Calculations on the reaction MoOCl4 → MoOCl4 (which only trades Cl with the surface, and is left with no bond to it) on Cl-passivated Si(100)-2×1 with each dimer atom bonded to one Cl (1.18 nm² cell) with r²SCAN+rVV10 (remark: the saddle covers only part of the step) yield a Cl–Si separation at the saddle point for the bond that forms of 2.54 Å, a d_TS(Si–Cl) of the bond cleaved in the reaction of 2.20 Å, a lower bound on the imaginary frequency of the transition state of 81 cm⁻¹ and a ZPE(TS) − ZPE(separated reactants) of 0.00 eV.